Within PBE0-D3(BJ)//ωB97X-D3(BJ), the gas-phase oxidative addition Ru(CH3)Cp(CO) + CH4 → RuH(CH3)2Cp(CO) (remark: the same calculation in ωB97M-V missed its lab check on transition metals' reaction enthalpies; a species has a lower, rearranged form; the path may end in a higher isomer of the product) is found to have a reaction enthalpy ΔHr (298 K) of -0.7 kJ mol⁻¹. the gas-phase ligand exchange WHBr4 + SiH4 → WH2Br3 + SiH3Br was studied in CCSD(T)//ωB97X-D3(BJ) (remark: not checked against measurements; strong spin-orbit coupling is left out), where its reaction enthalpy ΔHr (298 K) equals -2.7 kJ mol⁻¹. the gas-phase protolysis Cu(hfac)(vtms) + H2O2 → Cu(vtms)(OOH) + Hhfac (Hhfac: hexafluoroacetylacetone (enol), hfac: hexafluoroacetylacetonate, vtms: vinyltrimethylsilane, SiC5H12) was studied in PBE0-D3(BJ)//ωB97X-D3(BJ) (remark: the same calculation in ωB97M-V missed its lab check on transition metals' reaction enthalpies), where its reaction enthalpy ΔHr (298 K) equals 121.6 kJ mol⁻¹. Within CCSD(T)//ωB97X-D3(BJ), the gas-phase reaction of Ti(CH3)Cl3 with HN(CH3)2 to form Ti(N(CH3)2)Cl3 by proton transfer and CH4 elimination (remark: the same calculation in ωB97M-V missed its lab check on transition metals' reaction enthalpies) is found to have a reaction enthalpy ΔHr (298 K) of -138.3 kJ mol⁻¹.